neodymium aluminate in R-3c by HSE06 (remark: 4f levels left out) → calculated band gap Eg 5.71 eV
alpha-mercurous molybdate by r2SCAN → calculated band gap Eg 2.05 eV
AgSn2As3 in Cc by r2SCAN+rVV10 → calculated band gap Eg 0.00 eV
MgS2 in Pa-3 by HSE06 → calculated band gap Eg 3.53 eV
HZO in I-4m2 by DD-r2SCANH with spin-orbit coupling → calculated band gap Eg 6.86 eV
Li2W4O8I3Br7 in P-1 by G0W0 with spin-orbit coupling → calculated band gap Eg 1.56 eV
Al3Ge10P3 in Pmm2 by HSE06 → calculated band gap Eg 0.84 eV
GeSiO4 in Cmmm by HSE06 → calculated band gap Eg 5.39 eV